DFT results

* BiSbSeTe2 [Pm], sheet, 1 layer: PBE+D3(BJ) cleavage energy 0.43 J/m2
* triclinic Nb2Ta4TiHfC8 [#2]: LAK (remark: doubtful: it includes the strain energy of another functional's geometry) energy of formation -0.78 eV/atom
* orthorhombic PtTiSi [#62], neutral missing titanium atom (VTi), supercell of 24 atoms: PBE calculated gap between filled and empty levels 0.000 eV
* hexagonal MgLi5(10-10) surface [#189], 9.1 Å thin film: SevenNet-0 (machine-learned potential) surface energy 0.37 J/m2
* trigonal NiCo10Fe3 [#156], chromium substitutional on iron (CrFe) (site 2 of 3), x_Cr = 16.7%: PBEsol density of states within about 0.4 eV of the Fermi level 1.198 states/eV per atom, spin polarisation near the Fermi level -28.96 %, net spin moment of the cell 41.34 μB, largest spin moment on one atom 2.147 μB
* calcite-type ScBO3 [R-3c], N substituting for O, 16.7% N: AM05 net spin moment of the cell 1 μB, largest spin moment on one atom 0.527 μB
* zinc-blende InSb: PBEsol lattice constant a 6.523 Å, density 5.662 g/cm³, mean distance to the nearest neighbour 2.824 Å, shortest distance between two atoms 2.824 Å; vs expt.: a = 6.479 Å (298 K), density 5770 kg/m³ (cubic -43m)
* orthorhombic Hg2Cd5SeTe6 [#44], neutral native cadmium interstitial (Cd_i), 28-atom supercell, elemental reference states: PBE defect formation energy 1.07 eV
* TiTa2NbC4 [P-1]: PW91 calculated band gap 0.00 eV
* monoclinic Ga5P2As2Sb [#8], zinc substitutional on gallium (ZnGa) (next to 3 P and 1 Sb), substituted fraction x = 1/15: LDA calculated gap between filled and empty levels 0.000 eV
* orthorhombic AlGaInP3(010) surface [#44], 7.9 Å thin film: HSE06@PBE calculated band gap 1.92 eV
* NaAlGe [P4/nmm], Hf substituting for Na, 12.5% Hf: TPSS density of states within about 0.4 eV of the Fermi level 0.314 states/eV per atom
* ordered GaSe0.5S0.5, nanosheet: SCAN (remark: doubtful) ionization energy 6.24 eV
* Sn3PbO4, antimony substitutional on lead (SbPb) in a sheet, substituted fraction x = 1/4: HSE06 (remark: doubtful) net spin moment of the cell 1 μB
* SiGeC4N8 [P-43m]: LDA mean electron mass 1.07 m_e
* AuCuSb [Pmm2]: PET-OMat-S (machine-learned potential) volume 19.1 Å³/atom